CuBe2GaTe4 in I-4 | r2SCAN | mass density: 5.53 g/cm^3 | energy relative to the most stable decomposition products: 14 meV/atom | atomisation energy per atom: 3.32 eV/atom
Co₂MnO₆Si in P1̄ | r²SCAN+U | mass density: 4.84 g/cm^3 | energy relative to the most stable decomposition products: 68 meV/atom
WOSe in P3m1 | r²SCAN+rVV10 | mass density: 9.43 g/cm^3 | energy relative to the most stable decomposition products: 243 meV/atom | atomisation energy per atom: 5.79 eV/atom
MoTe₄Ti₂ in P2₁/m | r2SCAN | mass density: 6.71 g/cm^3 | atomisation energy per atom: 4.04 eV/atom | electronic density of states at the Fermi level N(EF): 0.324 per eV per atom
Pt₂Sb₃V in Pm | r²SCAN+rVV10 | mass density: 10.58 g/cm^3 | atomisation energy per atom: 4.74 eV/atom | electronic density of states at the Fermi level N(EF): 0.338 per eV per atom
CoO₂Zn in Pna2₁ | r²SCAN+U | mass density: 5.45 g/cm^3 | energy relative to the most stable decomposition products: 5 meV/atom
Co₃Ni₄Pt in Amm2 | r2SCAN | mass density: 11.11 g/cm^3 | energy relative to the most stable decomposition products: 41 meV/atom | atomisation energy per atom: 4.83 eV/atom | electronic density of states at the Fermi level N(EF): 0.89 per eV per atom
CuF₇SrZn in P2₁/c | r2SCAN | mass density: 4.62 g/cm^3 | atomisation energy per atom: 4.07 eV/atom
HfSnWSe6 in P21/m | r²SCAN+rVV10 | mass density: 7.26 g/cm^3 | energy relative to the most stable decomposition products: 113 meV/atom | atomisation energy per atom: 4.62 eV/atom | electronic density of states at the Fermi level N(EF): 0.20 per eV per atom
B₂GaMo₂ in Cmmm, without spin polarization | r2SCAN | mass density: 8.50 g/cm^3 | atomisation energy per atom: 5.61 eV/atom | electronic density of states at the Fermi level N(EF): 0.444 per eV per atom
CoHfS₃ in R3̄m | r²SCAN+rVV10 | mass density: 5.44 g/cm^3 | energy relative to the most stable decomposition products: 51 meV/atom | atomisation energy per atom: 5.41 eV/atom
FeK₄Te₃ in P2₁/m | r²SCAN+rVV10 | mass density: 3.11 g/cm^3 | energy relative to the most stable decomposition products: 41 meV/atom | atomisation energy per atom: 2.96 eV/atom
CrF₇Mo in C222₁ | r²SCAN+U+rVV10 | mass density: 4.35 g/cm^3 | energy relative to the most stable decomposition products: 33 meV/atom
As₂Cu₄Sr in R3̄m | r2SCAN | mass density: 6.94 g/cm^3 | energy relative to the most stable decomposition products: 26 meV/atom | atomisation energy per atom: 3.71 eV/atom | electronic density of states at the Fermi level N(EF): 0.21 per eV per atom
Th3Mo2Os5 in P-1 | r2SCAN | mass density: 15.95 g/cm^3 | energy relative to the most stable decomposition products: 76 meV/atom | atomisation energy per atom: 7.11 eV/atom | electronic density of states at the Fermi level N(EF): 0.72 per eV per atom
gamma′-NNi₄ | PBEsol | mass density: 8.34 g/cm^3 | electronic density of states at the Fermi level N(EF): 1.51 per eV per atom